{"compound": "β-ZrF4 (-111) surface", "system": "reaction Zr(NMe2)2* + F* + Ga(NMe2)3(g) → Zr(NMe2)3* + GaF(NMe2)2(g) at a top Zr atom (originally bonded to 6 F), cell area 1.80 nm²", "method": "ωB97M-V//r2SCAN+rVV10", "remark": "not checked against measurements; a state may be metastable", "reaction energy of the ligand's uptake [eV]": 0.81}
{"compound": "GaF3(01-12) at its fivefold site", "system": "reaction GaBr* + F* + HBr(g) → GaBr2* + HF(g) at a top Ga atom (originally bonded to 5 F), 2.01 nm² cell", "method": "ωB97M-V//r2SCAN+rVV10", "remark": "not checked against measurements; a state may be metastable", "reaction energy of the ligand's uptake [eV]": 0.17}
{"compound": "(100) ScF3 at the fivefold site", "system": "reaction Sc* + F* + Hdmae(g) → Sc(dmae)* + HF(g) (dmae = 2-dimethylaminoethoxide) at a top Sc atom (originally bonded to 5 F), cell area 1.62 nm²", "method": "rev-vdW-DF2//r2SCAN+rVV10", "remark": "not checked against measurements; includes a rearrangement of the surface", "reaction energy of the ligand's uptake [eV]": -0.62}
{"compound": "fluorine-terminated m-ZrO2(-111) with a F surface density of 18.0 nm⁻²", "system": "reaction ZrCl3* + F* + HCl(g) → ZrCl4* + HF(g) at a top Zr atom (originally bonded to 6 F; already out on the surface, 6.4 Å from its lattice site), 1.33 nm² cell of a rebuilt version of the surface", "method": "rev-vdW-DF2//r2SCAN+rVV10", "remark": "not checked against measurements; a state may be metastable; the surface has many rebuilt forms, and lower ones may exist; the surface is metastable, as it has a lower form", "reaction energy of the ligand's uptake [eV]": 0.51}
{"compound": "fivefold-coordinated site on the α-AlF3 (01-12) surface", "system": "reaction Al(tfac)* + F* + Htfac(g) → Al(tfac)2* + HF(g) (tfac = trifluoroacetylacetonate) at a top Al atom (originally bonded to 5 F), cell area 1.92 nm²", "method": "rev-vdW-DF2//r2SCAN+rVV10", "remark": "not checked against measurements; a state may be metastable", "reaction energy of the ligand's uptake [eV]": 0.87}